{"compound": "α-cristobalite SiO2(101) with 4.9 Q³ silanols/nm²", "system": "C atom (in a molecule with no bond to the surface; bonded to H, N and 2 C; one of 2 alike) of intact adsorbed SiH3(NiPr2), adsorbate coverage of 0.61 per nm²", "method": "r2SCAN on r2SCAN+rVV10 geometries", "net Bader charge of the carbon atom in the ground state [e]": 0.35, "Q_Bader of C (final state, incl. core-hole charge) [e]": -0.72, "adsorbate Bader electron gain in the core-hole state (overstates charge transfer)": 0.05}